vdW-DF-C09 predicts that a (11-20) film of IrRhZn4Si2 (about 8 Å thick, with Ru for the outermost Ir) has a calculated electronic band gap of 0.0 eV.

DFT-LDA gives the (001) surface of In3Te (Pnma) (6.5 Å film) a calculated electronic band gap of 0.0 eV.